DFT results

GGA-PBEsol run on MnFeCo20Ni2 [Amm2] (remark: doubtful) finished: cell volume per atom = 10.4 Å3/atom
SevenNet-l3i5 (machine-learned potential) run on In3Ga5As8 [Fmm2], neutral As monovacancy (V_As) (next to 4 Ga), 32-atom cell, μ_i = μ_i(pure element) finished: formation energy E_f = 2.71 eV
GGA-PBEsol run on Ca2PtNiN [P4/mmm] finished: DOS within ~0.4 eV of E_F = 0.388 states/eV per atom
r2SCAN+SOC run on Sr2Cu [I4/mcm], (101) surface plane, 7.7 Å thick film finished: work function Φ = 2.49 eV
r²SCAN run on Mn2AlO6 [P-31m] finished: DOS within ~0.2 eV of E_F = 0.537 states/eV per atom, degree of spin polarisation around E_F = 99.95 %, largest local magnetic moment (spin contribution) = 2.453 μ_B
r2SCAN+rVV10 run on Rb2SiS3 [C2/m], Cs incorporated on the Rb sublattice (Cs_Rb) (5-fold site), substituted fraction x = 1/12 finished: substitutional energy = -0.11 eV
PET-MAD-S 1.6 (machine-learned potential) run on AgCd2AlSe4 [I-42m], neutral Al vacancy, 32-atom cell, from the pure elements finished: formation energy E_f = 5.10 eV
AM05+SOC run on Ni5Ag3 [Cmmm] finished: calculated bandgap energy = 0.00 eV
HSE06+D3 run on HfZr2Pt2Se10 [C2/m] finished: mean nearest-neighbour (NN) distance of hafnium for a coordination number of 6 = 2.653 Å, mean nearest-neighbour (NN) distance of zirconium for a coordination number of 6 = 2.674 Å
r²SCAN run on Sc4H11F [Cm], neutral H vacancy (site 7 of 11), 32-atom cell, from the pure elements (remark: doubtful: a label or description may not fit the structure that was computed) finished: formation energy E_f = 0.31 eV
GGA-PBEsol run on LiSiGeAs3 [Cc] finished: enthalpy of formation = -0.15 eV/atom
GGA-PBEsol run on CdAl4P4Se [R3m], Sb incorporated on the Se sublattice (Sb_Se), substituted fraction x = 1/4 (remark: doubtful: the moment doesn't fit the electron count, so bands are partly filled on this k-mesh) finished: total magnetic moment per cell = 0.556 μ_B, largest local magnetic moment (spin contribution) = 0.142 μ_B
GGA-PBEsol run on Ti2CAs [R-3m] finished: enthalpy of formation = -0.89 eV/atom
GGA-PBEsol run on TaPt [Pmma], (100) surface plane, 16.1 Å thick film finished: work function Φ = 4.94 eV
r2SCAN+SOC run on Sr2Au6Ge3 [P31m], Ag incorporated on the Au sublattice (Ag_Au) (3-fold site), substituted fraction x = 1/18 finished: DOS within ~0.4 eV of E_F = 0.370 states/eV per atom
r²SCAN run on CaTlTeI [R3m], sheet, 1 layer (remark: doubtful) finished: electron affinity = 3.45 eV